First-principles data

rev-vdW-DF2 predicts that triclinic MoNbO3BrF4 in #2 has a magnetic moment per atom of 0.00 μB/atom.